At the HSE06 without spin-orbit coupling, at 300 K level, orthorhombic GePtS in Pca21 (carriers: electrons) shows an electron density-of-states effective mass (HSE06 without spin-orbit coupling) of 0.64 m_e.
According to HSE06 without spin-orbit coupling, at 300 K, perovskite KO3Ta (carriers: electrons) has an electron density-of-states effective mass (HSE06 without spin-orbit coupling) of 1.68 m_e.